According to r2SCAN, heavily doped GaAs (F-43m) with 3.7% substitution of Ga by Ge ([Ge] = 8.1×10²⁰ cm⁻³) (periodically repeated neutral impurity with -43m point symmetry, at the pure host's r2SCAN lattice constants) (remark: not checked against measurements) has an average distance from Ge to its nearest neighbors of 2.495 Å, a Ge displacement from the substitutional site of 0.00 Å and a mean nearest-neighbour distance at the substitution site in the pristine host of 2.454 Å.
According to r2SCAN, heavily doped InAs (F-43m) with 3.7% substitution of In by Ge ([Ge] = 6.6×10²⁰ cm⁻³) (periodic supercell, dopant charge state q = 0, undoped r2SCAN+rVV10 cell parameters, site point group -43m) (remark: not checked against measurements) has an average distance from Ge to its nearest neighbors of 2.530 Å, a Ge displacement from the substitutional site of 0.00 Å and a mean nearest-neighbour distance at the substitution site in the pristine host of 2.634 Å.
At the r2SCAN level, InP (F-43m) with Ge on 3.12% of the P sites (6.1×10²⁰ cm⁻³) (periodic array of neutral dopants, at the undoped r2SCAN+rVV10 lattice, site symmetry -43m) (remark: not checked against measurements) shows an average distance from Ge to its nearest neighbors of 2.573 Å, a Ge displacement from the substitutional site of 0.00 Å and a mean nearest-neighbour distance at the substitution site in the pristine host of 2.549 Å.
At the r2SCAN level, Ge-substituted β-Ga2O3 (C2/m, Ge on Ga sites, Ge/(Ge+Ga) = 8.33 at.%, 3.2×10²¹ cm⁻³) (periodic array of neutral dopants, site beside 4 O, at the undoped r2SCAN lattice, site symmetry m) (remark: not checked against measurements; another form is close in energy, and other methods may prefer it) shows an average distance from Ge to its nearest neighbors of 1.817 Å, a min. NN distance of Ge of 1.806 Å, a longest bond length around Ge of 1.845 Å, a Ge displacement from the substitutional site of 0.05 Å, a mean nearest-neighbour distance at the substitution site in the pristine host of 1.847 Å and a mean lattice strain Δa/a on cell relaxation of 0.509 %.
At the r2SCAN level, cubic In2O3 (space group Ia-3) in which Ge replaces 3.12% of the In atoms (9.5×10²⁰ cm⁻³) (periodic array of neutral dopants, site beside 6 O, at the undoped r2SCAN lattice, site symmetry -3) (remark: not checked against measurements; another form is close in energy, and other methods may prefer it) shows an average distance from Ge to its nearest neighbors of 1.961 Å, a Ge displacement from the substitutional site of 0.00 Å, a mean nearest-neighbour distance at the substitution site in the pristine host of 2.183 Å, a mean lattice strain Δa/a on cell relaxation of -0.175 %, a fractional lattice constant change divided by dopant number density of -1.83 Å3 and a calculated strain-only band gap change ΔEg on doping of 0.030 eV.
According to r2SCAN, ZnO (P63mc) with Ge on 2.78% of the Zn sites (1.2×10²¹ cm⁻³) (periodic array of neutral dopants, at the undoped r2SCAN lattice, site symmetry 3m) (remark: not checked against measurements) has an average distance from Ge to its nearest neighbors of 1.819 Å, a min. NN distance of Ge of 1.818 Å, a longest bond length around Ge of 1.820 Å, a Ge displacement from the substitutional site of 0.00 Å and a mean nearest-neighbour distance at the substitution site in the pristine host of 1.973 Å.
According to r2SCAN, heavily doped GaAs (F-43m) with 1.56% substitution of As by Ge ([Ge] = 3.4×10²⁰ cm⁻³) (periodically repeated neutral impurity with -43m point symmetry, at the pure host's r2SCAN lattice constants) (remark: not checked against measurements) has an average distance from Ge to its nearest neighbors of 2.408 Å, a Ge displacement from the substitutional site of 0.00 Å and a mean nearest-neighbour distance at the substitution site in the pristine host of 2.454 Å.
At the r2SCAN level, heavily doped GaAs (F-43m) with 3.12% substitution of Ga by Ge ([Ge] = 6.9×10²⁰ cm⁻³) (periodically repeated neutral impurity with -43m point symmetry, at the pure host's r2SCAN lattice constants) (remark: not checked against measurements) shows an average distance from Ge to its nearest neighbors of 2.490 Å, a Ge displacement from the substitutional site of 0.00 Å and a mean nearest-neighbour distance at the substitution site in the pristine host of 2.454 Å.
At the r2SCAN level, 3C-SiC:Ge (F-43m, 1.56% of Si sites, [Ge] = 7.6×10²⁰ cm⁻³) (periodically repeated neutral impurity with -43m point symmetry, at the pure host's r2SCAN lattice constants) (remark: not checked against measurements) shows an average distance from Ge to its nearest neighbors of 1.957 Å, a Ge displacement from the substitutional site of 0.00 Å and a mean nearest-neighbour distance at the substitution site in the pristine host of 1.887 Å.